With rev-vdW-DF2, we obtain for the band of the O-H stretch of weakly hydrogen-bonded OH bonded to Hf and Si (one mode per cell) at the reacting site after the step (O)2HfCl2* + H2O → (O)2HfCl(OH)* + HCl (earlier: HfCl4 binds at O-H and loses Cl as HCl, then the grafted group loses Cl as HCl to another O-H) on amorphous SiO₂ with 4.1 OH/nm² (1.5 nm² supercell) (remark: not checked against measurements; one small patch, and a learned potential made the glass; the product may have lower forms) an infrared intensity (per cell, field normal to the surface) of 34 km/mol.